{"formula": "BaPt3Cu2", "sg": "P6/mmm, hexagonal", "case": "uniaxial strain ε = +2.4% along [0001]", "xc": "r2SCAN+SOC", "D(E) averaged from about 0.2 eV below to about 0.2 eV above E_F [states/eV per atom]": 0.412, "energy difference ΔE with respect to the unstrained lattice [meV atom⁻¹]": 5.319, "σ (uniaxial, tension positive) [GPa]": 4.263}
{"formula": "Cu2LaYS4", "sg": "I-4m2, tetragonal", "xc": "HSE06", "calculated E_g (direct) [eV]": 2.064}
{"formula": "FeNiAl2", "sg": "P4/mmm, tetragonal", "xc": "HSE12", "remark": "without LO-TO splitting", "top zone-centre optical mode [cm^-1]": 428}
{"formula": "BaFeRhO6", "sg": "P312", "xc": "PBEsol", "remark": "doubtful", "elastic stiffness coefficient c13 [GPa]": 57.43, "elastic stiffness coefficient c33 [GPa]": 107.6, "elastic stiffness coefficient c44 [GPa]": 33.49, "largest local magnetic moment (spin contribution) [Bohr magnetons]": 1.775, "Hill-averaged Poisson ratio": 0.332, "polycrystalline longitudinal elastic wave velocity v_l [km s⁻¹]": 5.346}
{"formula": "Ta3Ni4", "sg": "I4/mmm, tetragonal", "case": "uniaxial strain ε = +2% along [100]", "xc": "TPSS", "D(E) averaged from about 0.2 eV below to about 0.2 eV above E_F [states/eV per atom]": 0.520}
{"formula": "Ga2SiSe", "sg": "I-42d, tetragonal", "xc": "HSE06", "calculated VBM–CBM gap [eV]": 1.80}
{"formula": "C2H7N3O2", "sg": "P-1, triclinic", "case": "2 GPa", "xc": "rev-vdW-DF2", "m_h* (harmonic average over directions) [m₀]": 3.053}
{"formula": "Ca3SrTa2O9", "sg": "P-3m1, trigonal", "xc": "SevenNet-l3i5 (machine-learned potential)", "average volume per atom [Å³ per atom]": 15.4}
{"formula": "Ta2Ni", "sg": "I4/mmm, tetragonal", "xc": "PBEsol", "D(E) averaged from about 0.2 eV below to about 0.2 eV above E_F [states/eV per atom]": 0.946, "average band velocity magnitude at E_F [10⁵ m/s]": 3.869, "elastic stiffness coefficient c11 [GPa]": 268.9, "elastic stiffness coefficient c12 [GPa]": 183.1, "elastic stiffness coefficient c13 [GPa]": 186.4, "elastic stiffness coefficient c33 [GPa]": 313.5}
{"formula": "TiTaNbN3", "sg": "P3m1, trigonal", "xc": "PET-OMat-S (machine-learned potential)", "average volume per atom [Å³ per atom]": 10.5}
{"formula": "Al5As3Se3", "sg": "Pmm2, orthorhombic", "case": "0.5 GPa", "xc": "mBJ", "remark": "doubtful", "average electron effective mass [m₀]": 0.38}
{"formula": "chalcopyrite CdSnAs2", "sg": "I-42d", "xc": "MACE-MPA-0 (machine-learned potential)", "average volume per atom [Å³ per atom]": 29.4}
{"formula": "IrCoZn6", "sg": "Pmm2, orthorhombic", "xc": "MACE-MPA-0 (machine-learned potential)", "softest optical mode frequency at q = 0 (negative if unstable) [cm^-1]": 67.92}
{"formula": "YAgSe2", "sg": "C2/m, monoclinic", "case": "+1.5% biaxial strain parallel to (100)", "expt.": "unstrained YAgSe2 (orthorhombic, AgErSe2 type, P212121): density 5.79 g/cm³ (X-ray density)", "xc": "r2SCAN", "length of lattice vector a [angstrom]": 15.51, "b-axis length [angstrom]": 4.253, "cell parameter along the c axis [angstrom]": 7.324, "volumetric mass density [g/cc]": 5.515, "average nearest-neighbor distance [angstrom]": 2.706, "smallest first-neighbour distance of silver [angstrom]": 2.625}
{"formula": "MnFe3PtCo", "sg": "Pmm2, orthorhombic", "xc": "r2SCAN", "remark": "doubtful", "ΔH_f [eV per atom]": -0.07}
{"formula": "NaScAg2Cl6", "sg": "R3", "case": "at 1.5 GPa", "xc": "SevenNet-l3i5 (machine-learned potential)", "average volume per atom [Å³ per atom]": 23.8}
{"formula": "HfGe2", "sg": "Cmcm, orthorhombic", "case": "+2% axial strain along [001] at fixed cross-section", "xc": "CHGNet 0.3.0 (machine-learned potential)", "energy difference ΔE with respect to the unstrained lattice [meV atom⁻¹]": 2.752, "σ (uniaxial, tension positive) [GPa]": 2.546}
{"formula": "Hf3C2Sb", "sg": "P63/mmc, hexagonal", "case": "+1.5% biaxial strain parallel to (0001)", "xc": "BEEF-vdW", "calculated VBM–CBM gap [eV]": 0.00}
{"formula": "Ta5W3", "sg": "R32, rhombohedral", "case": "uniaxial strain ε = +2% along [0001]", "xc": "vdW-DF-C09", "D(E) averaged from about 0.2 eV below to about 0.2 eV above E_F [states/eV per atom]": 1.098}
{"formula": "Cs4Mg2Cd2Sb3As", "sg": "Fmm2, orthorhombic", "xc": "PBEsol", "remark": "doubtful: the gap is so narrow that the bands may be inverted", "m_h* (harmonic average over directions) [m₀]": 0.382}
{"formula": "BiGaO3", "sg": "R-3c", "xc": "PBEsol", "calculated VBM–CBM gap [eV]": 2.39}
{"formula": "CoCuInSb", "sg": "P2/m", "xc": "mBEEF", "remark": "doubtful: it includes the strain energy of another functional's geometry", "ΔH_f [eV per atom]": -0.02}
{"formula": "ordered FeS0.25Te0.75", "sg": "P4mm, tetragonal", "xc": "HSE06", "total magnetic moment per atom [μB per atom]": 0.93}
{"formula": "GaVO4", "sg": "Pnc2, orthorhombic", "xc": "PET-OMAD-S (machine-learned potential)", "average volume per atom [Å³ per atom]": 9.8}
{"formula": "CaCoPdGe2", "sg": "I-4m2, tetragonal", "xc": "HSE06", "D(E) averaged from about 0.2 eV below to about 0.2 eV above E_F [states/eV per atom]": 0.344, "spin polarization near the Fermi level [%]": 5.05, "G_Hill [GPa]": 40.83, "Hill-averaged Young's modulus [GPa]": 106.0, "elastic stiffness coefficient c11 [GPa]": 156.7, "elastic stiffness coefficient c12 [GPa]": 26.35}
{"formula": "LaCoBi2", "sg": "P4/nmm, tetragonal", "xc": "mBEEF", "D(E) averaged from about 0.2 eV below to about 0.2 eV above E_F [states/eV per atom]": 0.610, "spin polarization near the Fermi level [%]": -48.51, "largest local magnetic moment (spin contribution) [Bohr magnetons]": 1.589}
{"formula": "WMoAs2Br2", "sg": "P3m1, trigonal", "case": "+2% biaxial strain parallel to (0001)", "xc": "HSE06+D3(BJ)", "calculated VBM–CBM gap [eV]": 1.03}
{"formula": "LiZrNiIn", "sg": "P4222, tetragonal", "xc": "optB86b-vdW", "remark": "doubtful: it includes the strain energy of another functional's geometry", "ΔH_f [eV per atom]": -0.19}
{"formula": "RhNiCu3Al5", "sg": "P4mm, tetragonal", "case": "-1% biaxial strain parallel to (100)", "xc": "HSEsol", "calculated VBM–CBM gap [eV]": 0.00}
{"formula": "MnAlSn", "sg": "P4/nmm, tetragonal", "case": "++−− spin pattern", "xc": "PBEsol", "average nearest-neighbor distance [angstrom]": 2.619}
{"formula": "BaIn4P2", "sg": "C2/m, monoclinic", "xc": "PBEsol", "average volume per atom [Å³ per atom]": 25.7}
{"formula": "TiSnTe4", "sg": "Cmc21, orthorhombic", "xc": "r2SCAN+rVV10", "volumetric mass density [g/cc]": 6.154, "average nearest-neighbor distance [angstrom]": 2.804, "length of lattice vector a [angstrom]": 3.980, "b-axis length [angstrom]": 16.27, "cell parameter along the c axis [angstrom]": 11.28, "avg. NN distance at the Ti site (8 neighbors) [angstrom]": 2.922}